Mo4Pt3Rh [Cmm2] by PET-OMat-S (machine-learned potential) → heat of formation -0.3 eV atom⁻¹
Pd2ZnZr3 [P4mm] by MACE-MPA-0 (machine-learned potential) → heat of formation -0.5 eV atom⁻¹
C4Hf3Mo [Pm-3m] by PET-OMAD-S (machine-learned potential) → heat of formation -0.7 eV atom⁻¹
Mg3HfZrTiN6 [C2] by r²SCAN → heat of formation -1.6 eV atom⁻¹
Br4Rb2Zn [I4/mmm] by PET-MAD-S 1.6 (machine-learned potential) → heat of formation -1.7 eV atom⁻¹
Al3BiInP3 [P3m1] by LAK → heat of formation -0.4 eV atom⁻¹
Pb2SeSnTe3Zn [Pm] by PBEsol → heat of formation -0.3 eV atom⁻¹
ordered HgSn0.25Ge0.75S [P3m1] by PBEsol → heat of formation -0.1 eV atom⁻¹
AsGaIn2N2 [P3m1] by LDA → heat of formation -0.2 eV atom⁻¹
Ag3AuBi4Sr4 [Cm] by HSE06 (remark: doubtful: it includes the strain energy of another functional's geometry) → heat of formation -0.7 eV atom⁻¹
Al7As2Sb5 [R3m] by BEEF-vdW (remark: doubtful: it includes the strain energy of another functional's geometry) → heat of formation -0.2 eV atom⁻¹
As2H3K3Na3Sb [R3] by r²SCAN → heat of formation -0.4 eV atom⁻¹
Sc2LiGa3 [P3m1] by r²SCAN → heat of formation -0.6 eV atom⁻¹
As2Cu2Hf [P-3m1] by r²SCAN-L → heat of formation -0.4 eV atom⁻¹
Pd2AgSn2 [P-3m1] by SOGGA → heat of formation -0.4 eV atom⁻¹
AlO6Sr2V [Fm-3m] by OFR2 → heat of formation -3.0 eV atom⁻¹